First-principles data

Hydrogen trapped by the titanium vacancy in Ti₅Si₃ [P6₃/mcm, hexagonal] (lowest-energy Ti site, H coordinated by 5 Ti) was studied in DFT-r2SCAN, where its nearest H–Ti separation equals 2.02 Å, its offset of the hydrogen atom from the closest occupied titanium site (perfect-crystal position) equals 2.02 Å and its H displacement from the center of the nearest Ti vacancy equals 2.5 Å.